Calculated properties

We ran optB88-vdW on a (100)-oriented film of Sc₃SiN (about 9 Å thick (on the ordered crystal's own axes), with Ga for the outermost Sc) and found that its work function is 4.12 eV.
We ran r²SCAN on a (0001)-oriented film of Rh₂Pd₃ (about 11 Å thick ({111} on the underlying cubic axes)) and found that its work function is 5.29 eV.
We ran mBEEF on the (100) Ca₂MgPd₂ surface [No. 71] (4.3 Å film) and found that its work function is 3.36 eV.
We ran r2SCAN+SOC on the (101) surface of Mg4Pt5Cu [P4/mmm] (11.6 Å film) and found that its work function is 3.84 eV.
We ran HSE on the (100) Ir₄Ni₅ surface [No. 139] (7.8 Å film) (remark: doubtful) and found that its work function is 4.31 eV.
When the (101) Hf₄FeSi surface [No. 124] (8.2 Å film) is calculated with r2SCAN+rVV10, the work function is 3.93 eV.
When the (110) L21 ScPd₂Ga surface (15.6 Å film) is calculated with GGA-PBEsol, the work function is 4.06 eV.
When a (110)-oriented film of RuIr₈ (about 12 Å thick ({100} on the underlying cubic axes), with Ni for the outermost Ir) is calculated with HSE, the work function is 4.66 eV.
When the (101) surface of MoFe2Pt3 [P4/mmm] (10.5 Å film) is calculated with r²SCAN, the work function is 4.66 eV.
We ran DFT-LDA on the (110) MnAgAl₂ surface [No. 123] (9.8 Å film) and found that its work function is 4.81 eV.
When the (001) LaSn surface [No. 63] (13.2 Å film) is calculated with HSE, the work function is 3.10 eV.
When the (101) surface of MgAu5Cu4 [P4/mmm] (12.4 Å film) is calculated with GGA-PBEsol, the work function is 4.59 eV.